First-principles data

r2SCAN+rVV10 run on C10H10CdCl2N2S2 (C2/c) finished: hole effective mass m_h* at 8° from [001] = 2.8 m₀, m* of holes at 8° from the normal to (100) = 6.3 m₀
r2SCAN+rVV10 run on As1 In1 Na2 Te4 (P2/m) finished: hole mass along the a-axis = 0.29 m₀, hole effective mass along b = 0.51 m₀, out-of-plane hole effective mass (⊥ ab) = 2.7 m₀
r2SCAN+U run on Fe2 O9 Rh1 Sr3 (P-3m1) finished: ab-plane hole mass = 1.5 m₀, m_h* (∥ c) = 1.9 m₀
r²SCAN run on Hf3 O10 Sr4 (I4/mmm) finished: ab-plane hole mass = 3.0 m₀, m_h* (∥ c) = 1.8 m₀
r2SCAN+rVV10 run on P2 Rb1 S6 Sc1 (Fdd2) finished: m_h* (∥ c) = 2.4 m₀, hole effective mass along b = 3.3 m₀, hole mass along the a-axis = 5.5 m₀
r²SCAN run on NaAgCdF4 (Imma) finished: hole mass along the a-axis = 10 m₀, hole effective mass along b = 16 m₀, m_h* (∥ c) = 18 m₀
r2SCAN+rVV10 run on Ge1 Hg3 O4 (P1) finished: effective hole mass along a direction tilted 8° from the normal to the a–b plane = 0.99 m₀, hole effective mass at 11° from [110] = 1.2 m₀, hole effective mass at 12° from [1−10] = 4.3 m₀
r2SCAN+rVV10 run on O2 Pd1 (R-3m) finished: ab-plane hole mass = 4.6 m₀, m_h* (∥ c) = 2.9 m₀